Formula; Symmetry; System; Method; Remark; Surface energy [J/m2]
MnPd2; P4/mmm; (001) surface; DFT-r2SCAN; -; 1.63
In2SnTe(211) surface; I-42d; -; r2SCAN+rVV10; -; 0.51
Ag2TaSbO6; Imm2; (031) surface; DFT-r2SCAN; may be polar; 1.08
Ta4CrSi3(102) surface; I4/mcm; -; DFT-r2SCAN; -; 2.68
LiAlGeSe4(211) surface; I-4; -; DFT-r2SCAN; -; 0.45
Li3La3As4(211) surface; I-43d; -; DFT-r2SCAN; -; 0.47
V2Cr2GaAl(0001) surface; P3m1; -; DFT-r2SCAN; -; 2.06
TiNb2MoAs4(011) surface; Pm; -; DFT-r2SCAN; -; 1.42
Tl2SnS2(001) surface; Fddd; -; DFT-PBEsol; -; 0.12
LiFe4N4(014) surface; P21/m; -; DFT-r2SCAN; -; 0.94
Y2CoN2(110) surface; I4/mmm; -; DFT-PBEsol; -; 1.22
V4Pd(130) surface; I4/m; -; r2SCAN+rVV10; -; 2.92
Mo3N20(101) surface; I41/amd; -; DFT-r2SCAN; -; 0.17
LiCaNdF6(10-11) surface; P3; -; DFT-r2SCAN; -; 0.70
IrO(OH); Pmn21; (012)-oriented surface; r2SCAN+rVV10; may be polar; 1.86
Ca3Pm3TlGeN2; R-3m; (01-12) surface; r2SCAN+rVV10; -; 1.13